compound; system; method; remark; ionization energy [eV]
W2S3Se; sheet; HSE06; doubtful; 6.1
ordered VSe₁.₅Te₀.₅; isolated sheet, +2.4% equibiaxial in-plane strain; PBEsol; doubtful; 5.2